rev-vdW-DF2 run on dissociation of adsorbed SiBrCl3 into SiCl3* and Br* on Si-terminated C54 TiSi2(111) (remark: not checked against measurements) finished: reaction energy (each species adsorbed separately) = -0.92 eV
scalar-relativistic PBE0 run on an isolated pair of neutral Mo and I atoms, lowest electronic state found, spin-unrestricted (remark: unlike r2SCAN's) finished: net number of unpaired spins (1.6 Å apart) = 3
r2SCAN meta-GGA run on 2H-WSe2 in P63/mmc, N on Se's site next to Nb on W's site, 2H polytype, at the measured lattice, charge 0, Cs symmetry, local vibrational mode: the 2nd highest of 3, mainly a stretch of Nb-N finished: harmonic wavenumber = 587 cm-1, harmonic wavenumber (¹⁵N in place of ¹⁴N at the defect's N) = 569 cm-1
ωB97M-V//ωB97X-D3(BJ) run on gas-phase dissociation SiMe3(SH)⁺ → SiMe3⁺ + SH (remark: not checked against measurements) finished: dissociation energy at 0 K = 1.18 eV
optB88-vdW//rev-vdW-DF2 run on Al(iPr-amd)(CH3)2 adsorbed on Cu(111), iPr-amd: N,N'-diisopropylacetamidinate (remark: the same calculation in rev-vdW-DF2 missed its lab check on binding energies) finished: harmonic free energy of adsorption at 10 Pa (200 °C) = 0.25 eV, harmonic free energy of adsorption at 10 Pa (300 °C) = 0.54 eV, harmonic free energy of adsorption at 10 Pa (400 °C) = 0.83 eV
PBE0-D3(BJ)//ωB97X-D3(BJ) run on the gas-phase reaction MoO2Br2 + Si(NH2)3 → MoO2Br + SiBr(NH2)3, second reactant: a molecular model of a K centre, which is a threefold Si with an unpaired electron; surface modeled: silicon nitride (remark: not checked against measurements; the pair has a much lower bound form, so the molecule may stay on the site instead) finished: reaction enthalpy at 298 K = -67.7 kJ/mol
r2SCAN meta-GGA run on SiC in P63mc, No. 186, B on Si's site at the C core of the basal 30° Shockley partial, 4H polytype, Burgers vector 1/3⟨1-100⟩, line along ⟨11-20⟩, glide plane (0001), core structure: glide set, with its core atoms paired along the line, one defect per 12.3 Å of line (remark: this method missed its lab check in Si) finished: binding energy to the dislocation (positive if they attract, charge -1) = 0.28 eV, binding energy to the dislocation (positive if they attract, charge 0) = 0.62 eV
ωB97M-V//ωB97X-D3(BJ) run on the gas-phase dissociation HfEt(NMe2)3⁻ → Hf(NMe2)3⁻ + C2H5 (remark: not checked against measurements; the ion is at best metastable) finished: dissociation energy at 0 K = 2.47 eV
HSE06 on r2SCAN geometries run on a-InGaO (In:Ga = 3:1), O atom (bonded to 2 In and 2 Ga; 3.86 Å from the defect) at an O vacancy holding two H (charge 0; as two H on metals; the missing O was bonded to 3 In; nearest metals In at 1.9 Å, In at 2.1 Å, In at 2.1 Å, In at 3.7 Å and In at 3.7 Å) (remark: such values missed their lab check; a learned potential made the glass; the sign means little, as η is near 1) finished: quadrupole coupling C_Q of ¹⁷O = -2.98 MHz
r2SCAN meta-GGA run on bare W(100) surface, one impact of a neutral 15 eV He atom, incident along the normal, on a line that passes 0.77 Å from W at the top and 1.23 Å from W 1.5 Å below the top, slab at 0 K, at the moment of the greatest force on the projectile (remark: not checked against measurements; one trajectory, not a mean) finished: potential energy (relative to the slab at rest and the projectile far away) = 9.76 eV
HSE06 ΔSCF run on (100)-oriented orthorhombic Hf0.5Zr0.5O2 on amorphous SiO2, Zr atom (bonded to 6 O at 2.03 to 2.23 Å; 2.5 Å from the defect's centre; 1.0 Å into the orthorhombic Hf0.5Zr0.5O2 from the interface) at an O vacancy (charge 0; 0.3 Å into the orthorhombic Hf0.5Zr0.5O2 from the interface) in a stack (remark: atoms' shifts narrowly missed their lab check; one small model of the interface; the alloy is an ordered stand-in) finished: core-level Zr 3d binding-energy shift (relative to the same atom without the defect) = -0.32 eV
HISS run on amorphous InGaZnO4 with one O atom replaced by Cl, on O site, pre-defect bond distances 1.92 Å to Ga and 1.94/1.99/2.06 Å to Zn (remark: a learned potential made the glass; not checked against measurements; one site in one model) finished: reaction energy of filling the O vacancy (negative if favourable) (from ½Cl2, charge 0 when empty and +1 when filled, Fermi level at the conduction band minimum) = -2.42 eV, reaction energy of filling the O vacancy (negative if favourable) (from ½Cl2, charge +2 when empty and +1 when filled, Fermi level at the conduction band minimum) = -3.57 eV
RPBE on r2SCAN geometries run on Zn in P63/mmc, No. 194, I2 stacking fault on (0001) (remark: not checked against measurements) finished: fault energy = 87.7 mJ/m²
RPBE on rescaled r2SCAN geometries run on Rh in Fm-3m, free-standing 2.28 nm thick (100) film, 12 atomic layers, 300 K, current along [001] (remark: not checked against measurements) finished: ballistic conductance per width (Fermi level shifted by -0.2 eV) = 53.3 G₀/nm, ballistic conductance per width (Fermi level shifted by -0.1 eV) = 54.3 G₀/nm, ballistic conductance per width (Fermi level shifted by +0.1 eV) = 54.1 G₀/nm, ballistic conductance per width (Fermi level shifted by +0.2 eV) = 55.1 G₀/nm
PBE0-D3(BJ) run on gas-phase reaction WF5(SMe) → WF5 + SMe finished: W-S distance to the leaving ligand in the reactant = 2.328 Å, total Wiberg-Mayer bond order to the leaving ligand = 1.16, relaxed force constant of the bond that breaks = 247 N/m, Bader charge on the leaving ligand in the reactant = -0.21 e, electronic dissociation energy to unrelaxed fragments = 337 kJ/mol
HSE06+rVV10 on r2SCAN+rVV10 geometries run on one Al atom on free-standing monolayer 1H-MoSe2 with one Se vacancy in the upper face (remark: the same calculation in r2SCAN+rVV10 missed its lab check) finished: binding energy (at its deepest site, against the free atom, positive if bound) = 3.50 eV, energy relative to the free atom (at the transition state for passing through) = -0.70 eV, energy relative to an adatom on the pristine sheet (at its deepest site) = -2.02 eV, energy relative to an adatom on the pristine sheet (at the transition state for passing through) = 0.78 eV
ωB97M-V//PBE0-D3(BJ) run on gas-phase reaction Al(N(CH3)2)2(hfac) → Al(CH3NCH2)(hfac) + HN(CH3)2, hfac: hexafluoroacetylacetonate (remark: not checked against measurements) finished: reaction enthalpy at 298 K = 296.7 kJ/mol
r2SCAN+rVV10 run on hydrogenated amorphous SiC with 42 atomic percent hydrogen (simulated as Si40C44H60), reaction Si-Si + H2 → Si-H + H-Si of one molecule with one Si-Si bond, at one 2.41 Å bond picked as typical, with the attacked Si bonded to 3 C and 1 Si, and the leaving Si to 3 C and 1 Si at angles of 100°, 104° and 118° to the bond, in the product (remark: the glass is a bond-switching model) finished: Bader charge of the attacked Si = 2.70 e, Bader charge of the leaving Si = 2.72 e, Bader charge of the molecule's attacking H = -0.69 e, Bader charge of the transferred H = -0.69 e
transition-state theory on r2SCAN+rVV10 run on amorphous Si3N4 (4.3 NH2 and 4.3 NH per nm²) with MoO2Br2 chemisorbed at a surface N-H site as N-MoO2Br* after loss of HBr, H2 adsorbed, simulation cell cross-section 1.16 nm² (remark: not checked against measurements; one patch of a glass that a learned potential made; the precursor's own reaction is doubtful; the slab has a lower form) finished: Arrhenius activation energy of molecular desorption (250 °C) = 0.01 eV, log10 of the prefactor of molecular desorption in s⁻¹ (250 °C) = 12.8, log10 of the rate constant of molecular desorption in s⁻¹ (150 °C) = 12.7, log10 of the rate constant of molecular desorption in s⁻¹ (250 °C) = 12.8, log10 of the rate constant of molecular desorption in s⁻¹ (350 °C) = 12.8, log10 of the rate constant of molecular desorption in s⁻¹ (450 °C) = 12.7
ωB97X-D3(BJ) run on gaseous PtCl⁺, triplet, cation of: platinum monochloride finished: Hirshfeld charge on the Pt atom = 0.84 e, Hirshfeld charge on the Cl atom = 0.16 e, Hirshfeld spin population on the Pt atom = 1.43, Hirshfeld spin population on the Cl atom = 0.57
r2SCAN-D4/SMD//B3LYP-D4 run on attack by the O atom of aqueous NH2OH on HfO2 (modeled by the Hf(OH)3-OHf(OH)3 cluster) with rupture of the Hf–O bond, microsolvated by 3 extra waters, 1 mol/L etchant, metal binds the entering ligand first (remark: this method missed its lab check; the metal has fewer neighbors than in many solids, so may react far more easily than its film; the metal may hold too few waters; ωB97M-V's barriers on metals are below measured ones; forms with a further bridge, which can be much lower, were left out) finished: Gibbs energy barrier at 25 °C (largest rise from the reactants or any minimum reached first, even off the path) = 64.0 kJ/mol, log10 of the Eyring rate per bond in s⁻¹ (25 °C, 1 mol/L of etchant) = 1.6
r2SCAN meta-GGA run on amorphous mixed oxide of indium, gallium and zinc in the atomic proportions 2:1:3, Zn atom (bonded to 4 O at 1.87 to 2.16 Å), undefected host, quenched structure no. 1 (remark: such values missed their lab check; a learned potential made the glass) finished: quadrupole coupling C_Q of ⁶⁷Zn = -33.7 MHz, field-gradient asymmetry η = 0.51
ωB97M-V//ωB97X-D3(BJ) run on the gas-phase dissociative ionization e⁻ + SiCl3(acac) → SiCl3⁺ + acac + 2 e⁻, acac: acetylacetonato (remark: not checked against measurements) finished: thermochemical threshold energy at 0 K = 11.97 eV
optB88-vdW on rev-vdW-DF2 geometries run on bare Ta(110), ordered monolayer of the phosphonic acid C10H6F17O3P (R-PO(OH)2 → RPO3H* + ½ H2, R = 1H,1H,2H,2H-perfluorodecyl), 3.72 molecules per nm², 2 per cell (remark: not checked against measurements; noisy by about 0.05 eV) finished: work function of the uncoated surface = 4.99 eV
HSE06 on r2SCAN geometries run on amorphous In-Zn oxide (In:Zn = 1:3), In atom (bonded to 5 O; 3.99 Å from the defect) at an O vacancy holding one H (charge -1; as H on metal; the missing O was bonded to 1 In and 3 Zn; nearest metals Zn at 2.0 Å, Zn at 2.1 Å, Zn at 2.4 Å, In at 2.5 Å and Zn at 3.1 Å) (remark: such values missed their lab check, which had only other elements; a learned potential made the glass; it may ionize in a larger cell; metals trap two of the electrons, and in HSE06 such forms are almost never as stable as charge +1; includes a lasting rearrangement of the glass) finished: quadrupole coupling C_Q of ¹¹⁵In = -160 MHz
r2SCAN+rVV10 run on diamond(100)-(2×1), with one H on each dimer atom, surface C atom (bonded to 4 C; 0.8 Å below the surface's top heavy atom; one of 16 alike) finished: shortest bond length C-C = 1.53 Å, longest bond length C-C = 1.56 Å
PBE0-D3(BJ)//ωB97X-D3(BJ) run on gas-phase ion-pair formation e⁻ + GeCl3(OtBu) → GeCl2(OtBu)⁺ + Cl⁻ + e⁻ (remark: not checked against measurements) finished: thermochemical threshold energy at 0 K = 7.99 eV
scalar-relativistic r2SCAN run on isolated neutral Mn–Ni atom pair, lowest state found, E_int/Vnn, with Vnn the nuclear repulsion energy (remark: not checked against measurements) finished: screening function (2 Å apart) = -0.000299
r2SCAN+rVV10 run on methylated silica glass (SiCOH) with three Si atoms for every two methyl groups (simulation cell Si27C18O45H54), one CO molecule, most stable site in a single supercell, center 2.51 Å from the nearest unperturbed host atom, shortest guest–host distance d(O–H) = 2.55 Å, static (remark: the glass is a bond-switching model) finished: Bader charge of the molecule = -0.02 e, bond length in the molecule = 1.136 Å, largest displacement of an atom of the glass = 0.44 Å, strain energy of the glass = 0.02 eV
TASK run on an N vacancy near the interface of SiO2 on the polar faces of GaN, 1.3 Å into the GaN from interface 1, the Ga face, (0001), of GaN against SiO2 (remark: one site in one model; a metastable level in HSE06; the defect moves or rebonds away from this site; includes a wider rearrangement of the stack; its rebonding leaves an atom further out short of a bond; the same calculation in HSE06 missed its lab check) finished: transition level above valence band of GaN (+3/+2) = 1.44 eV, transition level above valence band of GaN (+2/+1) = 1.22 eV
LDA on r2SCAN+rVV10 geometries run on Zr on the Hf sublattice at the 180° domain boundary on (010) in polar orthorhombic HfO2 (Pca2_1, No. 29), with the tetragonal pattern reversed and the polar layers in register, which is locally Pbca, at -2% biaxial strain across the polar axis, charge 0, defect at (0, 0, 0) of the non-polar parent's cell, one defect per 52 Å² of wall, wall moving with oxygen crossing the cation plane (remark: not checked against measurements) finished: barrier for the wall to step through the defect (easier direction) = 0.774 eV, barrier for the wall to step through the defect (harder direction) = 0.783 eV, highest overall climb for the wall to pass the defect (easier direction) = 0.785 eV, highest overall climb for the wall to pass the defect (harder direction) = 0.785 eV, barrier for the same area of wall without the defect = 0.775 eV
r2SCAN-D4/SMD//B3LYP-D4 run on aqueous cleavage of the Si-O bond of Si(OSi(OH)3)F2-OSi(OH)3 (a cluster model of SiO2) by F⁻, extra explicit waters: 3, etchant: 1 M, mechanism: associative (remark: this method missed its lab check) finished: Gibbs energy of the reactant complex relative to the separated reactants (25 °C) = -20.4 kJ/mol, Gibbs energy of the first transition state relative to the separated reactants (Si-F forms, 25 °C) = -7.3 kJ/mol, Gibbs energy of the first intermediate relative to the separated reactants (adduct, 25 °C) = -23.0 kJ/mol, Gibbs energy of the second transition state relative to the separated reactants (Si-O forms, 25 °C) = 8.0 kJ/mol, Gibbs energy of the second intermediate relative to the separated reactants (adduct, 25 °C) = -0.2 kJ/mol, Gibbs energy of the third transition state relative to the separated reactants (2 H transfers, 25 °C) = 20.5 kJ/mol